DFT results

PBEsol on HSE06 geometries run on cassiterite (SnO2), Y(Sn), charge +1, spin 1, about C2v symmetry, nucleus: Sn with 6 O at 1.99 to 2.16 Å, 2.16 Å from the atom with the most spin, mean of 2 alike (remark: not a gapped ground state in this method; the isotropic part lacks core polarization) finished: a_iso(¹¹⁹Sn) = 80.0 MHz, A_dip(¹¹⁹Sn) (A∥ = A_iso + 2A_dip) = 1.96 MHz